Simulation summary

formula; space group; system; theory; remark; result
AlN(0001), with NH2 on three in four of the top Al atoms and NH3 on the rest; -; "surface Al atom (bonded to 3 N, and to F of the adsorbate; 1.9 Å below the adsorbate-free surface's top heavy atom) beside reacted HF (split into F (on Al) and H (on N)), coverage 1.00 per nm²"; PBEsol ΔSCF on r2SCAN+rVV10 geometries; "its lab check passed, but had no case like this; the slab has an unscreened polarization field; the slab's own field lowers the top's lines by roughly 0.55 eV against the substrate's; other products may be lower"; E_B(Al 2p3/2) − E_B(substrate Al 2p3/2) 0.02 eV
NH2/NH-terminated a-Si3N4 (4.3 NH2 nm⁻², 4.3 NH nm⁻²); -; N atom (bonded to 2 C and Zr, and to Si of the surface) of intact adsorbed ZrCp(NMe2)3, θ = 0.86 nm⁻²; r2SCAN+rVV10; "one small patch, and a learned potential made the glass; the surface is metastable, as it has a lower form; partly dissociated, with a bond stretched by over 18%; a bond of the surface opens"; "minimum N–C bond length 1.47 angstrom; longest N-C bond distance 1.48 angstrom; interatomic distance between bonded N and Zr atoms 2.53 angstrom; N–Si bond length to the surface 1.81 angstrom; vertical distance above the highest heavy atom of the adsorbate-free surface 0.3 angstrom"
bare Mo(110) versus bare amorphous Al2O3; -; initial uptake of MoF6 with no inhibitor, 10 Pa precursor partial pressure; transition-state theory on rev-vdW-DF2//r2SCAN+rVV10 (no better than guessing on published processes); "this method missed its lab check on sticking probabilities; first steps on ideal surfaces, not a film's selectivity; one patch of a glass that a learned potential made; this approach missed its lab check on selectivity; uptake on Mo(110) may be too high; uptake on bare Al2O3 may be too high"; "log10 of the uptake rate on Mo(110) over that on bare Al2O3 (250 °C) 0.0; log10 of the uptake rate on Mo(110) over that on bare Al2O3 (400 °C) 0.0; log10 of the uptake rate on Mo(110) over that on bare Al2O3 (550 °C) 0.2"
atomic bromine on hydrogen-terminated silicon (100) (2×1) with one hydrogen per dimer atom; -; θ = 0.85 nm⁻²; r2SCAN+rVV10; a bond of the surface opens; "surface preparation energy (distortion to the adsorption geometry) 2.47 eV; interaction energy of adsorbate and substrate frozen in their adsorbed geometries -3.98 eV; change in nonlocal dispersion energy on adsorption -0.15 eV; ΔE_ZPE on adsorption 0.02 eV; maximum harmonic frequency of the adsorbate 136 cm-1"
4H-SiC; P63mc; Cu on Si's site, 4H polytype, hexagonal (h) Si site, neutral, 3 unpaired electrons, 1e20 defects/cm³; PBEsol (partly with r2SCAN force constants) + T-matrix and Boltzmann transport; "the same calculation in r2SCAN missed its lab check; leaves out scattering by the defect's spin or reorientation; from a small supercell, whose images affect the defect strongly"; "mean inverse phonon lifetime at 2 THz from the defect mass difference alone 0.15 ns⁻¹; mean inverse phonon lifetime at 3 THz from the defect mass difference alone 0.91 ns⁻¹; mean inverse phonon lifetime at 4 THz from the defect mass difference alone 4.0 ns⁻¹; mean inverse phonon lifetime at 6 THz from the defect mass difference alone 66 ns⁻¹; mean inverse phonon lifetime at 8 THz from the defect mass difference alone 93 ns⁻¹; mean inverse phonon lifetime at 12 THz from the defect mass difference alone 46 ns⁻¹"
Al; Fm-3m; non-close-packed step running along [11-2] on the (111) surface, mean for Al atoms coordinated by 9 atoms within 3.41 Å, non-reconstructed (243) vicinal with single-height steps separating terraces of width 8.5 Å; PBEsol; -; "outward displacement from the bulk position normal to the vicinal surface 0.01 angstrom; mean signed deviation of bond lengths from their bulk values -0.5 %"
GaN (wurtzite), Mg content 4.17% and Zr content 4.17% of cation sites; -; σ = 0, single SQS configuration, Ga44Mg2Zr2N48; LDA; not checked against measurements; stiffened longitudinal acoustic velocity along c 7.84 km s⁻¹
Mg2Ru5B4; Pbam; r2SCAN structure, axes c < a < b; HSE06 + Boltzmann transport with a constant mean free path; "the same calculation in r2SCAN missed its lab check; a component's sign depends on the scattering that is assumed; so anisotropic that a polycrystal's value can lie far from the mean"; "ordinary R_H (B ∥ a, B → 0, 295 K) 4.65 ×10⁻¹⁰ m³/C; ordinary low-field Hall coefficient R_H for B ∥ b at 295 K (negative for electrons) 5.05 ×10⁻¹⁰ m³/C; low-field ordinary Hall coefficient R_H at 295 K for B ∥ c -7.07 ×10⁻¹⁰ m³/C; orientationally averaged weak-field ordinary Hall coefficient at 295 K 0.876 ×10⁻¹⁰ m³/C"
amorphous In-Ga oxide (In:Ga = 1:1); -; "O atom (neighbours Ga at 1.81 Å (which has 4 O), In at 2.06 Å (6 O), In at 2.30 Å (6 O); 2.9 Å from the defect) at an O vacancy (charge 0; the missing O was bonded to 1 In and 2 Ga; nearest metals Ga at 1.6 Å, In at 2.2 Å, Ga at 3.1 Å, Ga at 3.7 Å and In at 3.8 Å)"; LAK with a full core hole on r2SCAN geometries; "such values missed their lab check; a learned potential made the glass"; "chemical shift of the O K absorption edge onset vs. the same atom with the defect absent -0.19 eV; O K-edge NEXAFS centroid shift referenced to the same atom without the defect -0.25 eV"
gaseous triethylaluminium (AlEt3); -; "C atom (bonded to 3 H and C; one of 3 alike), isolated molecule"; r2SCAN+rVV10; -; "interatomic distance between bonded C and H atoms 1.09 angstrom; bond distance R(C–C) 1.53 angstrom"
gaseous W(CO)4(CNMe)⁻; -; doublet, anion of: tetracarbonyl(methyl isocyanide)tungsten; ωB97X-D3(BJ); -; "Hirshfeld charge on W -0.03 e; minimum Hirshfeld charge on a single CO ligand -0.24 e; highest q_Hirshfeld among the carbonyl ligands -0.17 e; Hirshfeld charge on the methyl isocyanide ligand -0.18 e; spin population (Hirshfeld) of the tungsten atom 0.33; minimum Hirshfeld spin population of an individual coordinated CO -0.07"
amorphous ternary oxide containing indium and zinc in a mole ratio of 1 to 5; -; Zn atom (bonded to 4 O at 1.92 to 2.09 Å), quenched structure 1, no defects; r2SCAN with semicore states; "such values missed their lab check; a learned potential made the glass"; ⁶⁷Zn quadrupolar coupling constant C_Q 16.9 MHz
bare Ag(111) surface; -; ordered monolayer of the thiol C4H10S (R-SH → RS* + ½ H2, R = butyl), molecules packed at 5.56 per nm², 2 to a cell; BEEF-vdW on rev-vdW-DF2 geometries; "this kind of calculation missed its lab check; without the metal adatoms that real thiolates bind; such changes were mostly too negative"; work function shift relative to the uncoated surface -0.70 eV
Ga1 P1; -; missing Ga atom, charge -1, spin 1, about C3v symmetry, nucleus: P with 3 Ga at 2.34 to 2.36 Å, with the most spin, mean of 3 alike; r2SCAN on HSE06 geometries; -; local spin population from Voronoi analysis 0.426 electrons
RuF3 adsorbed on Ru/Si-terminated CsCl-type RuSi(110); -; -; rev-vdW-DF2; -; "zero-point energy change on adsorption (ΔZPE) 0.06 eV; q_Bader(ads) -1.25 e; adsorption-induced work function shift Δφ for a surface area of 0.97 nm² per adsorbate 1.11 eV; maximum harmonic vibrational wavenumber of the adsorbate 611 cm-1"
gaseous TaF5; -; name: tantalum pentafluoride; ωB97X-D3(BJ); -; "smallest tantalum–fluorine internuclear separation (central atom to ligand) 1.850 angstrom; largest Ta–F separation between centre and ligand 1.879 angstrom; F-Ta-F bond angle (min.) 90 °; max. bond angle F-Ta-F 180 °"